compound, system, theory, remark, result
adsorbed OH layer on N-terminated ε-phase TaN(10-11), slab area 1.12 × 10⁻¹⁴ cm² per cell, RPBE//rev-vdW-DF2, not checked against measurements; at best metastable in rev-vdW-DF2, "mean formation energy per adsorbate (11.6 per nm², against H2O(g) and H2(g)) -0.87 eV; mean formation energy per adsorbate (12.5 per nm², against H2O(g) and H2(g)) -0.70 eV"
an adlayer of NH2 on Si-terminated NbSi2(10-12), 1.53 nm² cell, optB88-vdW//rev-vdW-DF2, not checked against measurements; the surface itself rearranges, "mean formation energy per adsorbate (7.8 per nm², against NH3(g) and H2(g)) -0.82 eV; mean formation energy per adsorbate (9.8 per nm², against NH3(g) and H2(g)) -0.69 eV; mean formation energy per adsorbate (11.7 per nm², against NH3(g) and H2(g)) -0.56 eV; mean formation energy per adsorbate (13.7 per nm², against NH3(g) and H2(g)) -0.45 eV"
surface-bound CH3O on the (321) facet of molybdenum, slab area 1.11 × 10⁻¹⁴ cm² per cell, r²SCAN+rVV10//rev-vdW-DF2, "the surface itself rearranges; a forced packing, past saturation", "mean formation energy per adsorbate (16.2 per nm², against CH4(g), H2O(g) and H2(g)) 1.01 eV"
Al/Co-terminated CoAl(110) with an adlayer of Cl atoms, slab area 0.91 × 10⁻¹⁴ cm² per cell, RPBE//rev-vdW-DF2, not checked against measurements, "mean formation energy per adsorbate (9.9 per nm², against Cl2(g)) -1.43 eV"
atomic fluorine overlayer on the rhodium (211) surface, slab area 1.07 × 10⁻¹⁴ cm² per cell, RPBE//rev-vdW-DF2, -, "mean formation energy per adsorbate (0.9 per nm², against F2(g)) -2.87 eV; mean formation energy per adsorbate (3.7 per nm², against F2(g)) -2.72 eV; mean formation energy per adsorbate (5.6 per nm², against F2(g)) -2.53 eV; mean formation energy per adsorbate (7.5 per nm², against F2(g)) -2.42 eV; mean formation energy per adsorbate (9.4 per nm², against F2(g)) -2.31 eV; mean formation energy per adsorbate (13.1 per nm², against F2(g)) -2.06 eV"
an adlayer of atomic Ti on Si/Ti-terminated C54-TiSi2(131) (axes a < b < c), 1.11 nm² cell, optB88-vdW//rev-vdW-DF2, not checked against measurements; the program warned about an electronic state, "mean formation energy per adsorbate (16.3 per nm², against Ti(s)) 0.10 eV"
atomic H adlayer on Al-terminated Al3Ti(110), slab area 1.4 × 10⁻¹⁴ cm² per cell, rev-vdW-DF2, not checked against measurements, "mean formation energy per adsorbate (0.7 per nm², against H2(g)) -0.15 eV; mean formation energy per adsorbate (4.3 per nm², against H2(g)) -0.12 eV; mean formation energy per adsorbate (6.4 per nm², against H2(g)) -0.12 eV; mean formation energy per adsorbate (8.6 per nm², against H2(g)) -0.12 eV; mean formation energy per adsorbate (10.7 per nm², against H2(g)) -0.11 eV; mean formation energy per adsorbate (12.9 per nm², against H2(g)) -0.11 eV"
adsorbed layer of SiF on Si-terminated CoSi2(111), slab area 1.12 × 10⁻¹⁴ cm² per cell, optB88-vdW//rev-vdW-DF2, not checked against measurements, "mean formation energy per adsorbate (11.7 per nm², against HF(g), SiH4(g) and H2(g)) -1.33 eV"
an adlayer of atomic Mo on Mo/Si-terminated tetragonal MoSi2(110), 1.25 nm² cell, optB88-vdW//rev-vdW-DF2, not checked against measurements; lies above a mixture of thinner and denser layers in rev-vdW-DF2, "mean formation energy per adsorbate (3.2 per nm², against Mo(s)) 1.25 eV; mean formation energy per adsorbate (5.6 per nm², against Mo(s)) 1.15 eV; mean formation energy per adsorbate (7.2 per nm², against Mo(s)) 1.03 eV; mean formation energy per adsorbate (8.8 per nm², against Mo(s)) 1.00 eV; mean formation energy per adsorbate (11.2 per nm², against Mo(s)) 0.85 eV; mean formation energy per adsorbate (12.8 per nm², against Mo(s)) 0.79 eV"
MeC(NMe)2 adsorbate layer on Co(0001), "1.33 nm² cell, Me-amd: N,N'-dimethylacetamidinate", optB88-vdW//rev-vdW-DF2, not checked against measurements, "mean formation energy per adsorbate (0.8 per nm², against CH4(g), NH3(g) and H2(g)) 3.00 eV; mean formation energy per adsorbate (1.5 per nm², against CH4(g), NH3(g) and H2(g)) 3.06 eV; mean formation energy per adsorbate (2.3 per nm², against CH4(g), NH3(g) and H2(g)) 3.10 eV; mean formation energy per adsorbate (3.0 per nm², against CH4(g), NH3(g) and H2(g)) 3.09 eV; mean formation energy per adsorbate (3.8 per nm², against CH4(g), NH3(g) and H2(g)) 3.33 eV"
atomic Si adsorbed on Si-terminated Mo5Si3(110), slab area 1.01 × 10⁻¹⁴ cm² per cell, r²SCAN+rVV10//rev-vdW-DF2, not checked against measurements; at best metastable in rev-vdW-DF2; lies above a mixture of thinner and denser layers in rev-vdW-DF2, "mean formation energy per adsorbate (15.9 per nm², against SiH4(g) and H2(g)) -0.03 eV"
Co/Si-terminated CoSi(100) with an adlayer of Cl atoms, slab area 1.17 × 10⁻¹⁴ cm² per cell, RPBE//rev-vdW-DF2, "not checked against measurements; the surface itself rearranges; at best metastable in rev-vdW-DF2; lies above a mixture of thinner and denser layers in rev-vdW-DF2; may be far too high, as forms that rebuild the surface were set aside", "mean formation energy per adsorbate (11.9 per nm², against Cl2(g)) -0.71 eV"
adlayer of MoCp on Si-terminated Mo3Si(110), slab area 2.03 × 10⁻¹⁴ cm² per cell, RPBE//rev-vdW-DF2, not checked against measurements, "mean formation energy per adsorbate (3.9 per nm², against Mo(s), CH4(g) and H2(g)) 6.61 eV"
Si-terminated PtSi(011) bearing a CH3C adlayer (axes b < a < c), slab area 1.58 × 10⁻¹⁴ cm² per cell, optB88-vdW//rev-vdW-DF2, not checked against measurements, "mean formation energy per adsorbate (0.6 per nm², against CH4(g) and H2(g)) 2.39 eV"
surface-bound SiH3 on the (0001) facet of ruthenium, slab area 1.02 × 10⁻¹⁴ cm² per cell, rev-vdW-DF2, at best metastable in rev-vdW-DF2, "mean formation energy per adsorbate (2.0 per nm², against SiH4(g) and H2(g)) -2.59 eV; mean formation energy per adsorbate (2.9 per nm², against SiH4(g) and H2(g)) -2.50 eV; mean formation energy per adsorbate (3.9 per nm², against SiH4(g) and H2(g)) -2.47 eV; mean formation energy per adsorbate (4.9 per nm², against SiH4(g) and H2(g)) -2.40 eV"
atomic carbon on Ni-terminated delta-Ni2Si(100) (axes b < a < c), slab area 1.05 × 10⁻¹⁴ cm² per cell, RPBE//rev-vdW-DF2, "not checked against measurements; the surface itself rearranges; may be far too high, as forms that rebuild the surface were set aside", "mean formation energy per adsorbate (7.6 per nm², against CH4(g) and H2(g)) 3.11 eV"
EtCp overlayer on the (211) face of iridium, slab area 1.82 × 10⁻¹⁴ cm² per cell, r²SCAN+rVV10//rev-vdW-DF2, "not checked against measurements; a forced packing, past saturation", "mean formation energy per adsorbate (3.8 per nm², against CH4(g) and H2(g)) 6.26 eV; mean formation energy per adsorbate (4.4 per nm², against CH4(g) and H2(g)) 6.62 eV"
an adlayer of atomic Si on Pt(111), 1.29 nm² cell, RPBE//rev-vdW-DF2, -, "mean formation energy per adsorbate (0.8 per nm², against SiH4(g) and H2(g)) -1.42 eV; mean formation energy per adsorbate (2.3 per nm², against SiH4(g) and H2(g)) -1.37 eV; mean formation energy per adsorbate (4.7 per nm², against SiH4(g) and H2(g)) -1.27 eV; mean formation energy per adsorbate (5.4 per nm², against SiH4(g) and H2(g)) -1.18 eV; mean formation energy per adsorbate (9.3 per nm², against SiH4(g) and H2(g)) -0.80 eV; mean formation energy per adsorbate (15.5 per nm², against SiH4(g) and H2(g)) -0.48 eV"
atomic aluminum overlayer on the nickel (111) surface, slab area 0.85 × 10⁻¹⁴ cm² per cell, r²SCAN+rVV10//rev-vdW-DF2, not checked against measurements; lies above a mixture of thinner and denser layers in rev-vdW-DF2, "mean formation energy per adsorbate (4.7 per nm², against Al(s)) -0.64 eV; mean formation energy per adsorbate (7.1 per nm², against Al(s)) -0.78 eV"